Compound & Case & Functional & Bond length from Co to the ligand's sulfuryl O [Å] & Shortest bond length from Co to water [Å] & Longest bond length from Co to water [Å] \\
\hline
aqueous-phase [Co(HSO$_4$)(H$_2$O)$_5$]2+ & octahedral, singlet, ligand bound by 1 sulfuryl O, protonated at sulfuryl O; ligand, in any protonation state: sulfate & B3LYP-D4/C-PCM with no outer waters & 1.902 & 1.910 & 1.927 \\